DFT results

Task: estimate the HSE06+D3 result for CSe2 [Pbcn] (at 3 GPa).
Answer: relative enthalpy ΔH vs. the P42/mnm polymorph -18.32 meV per atom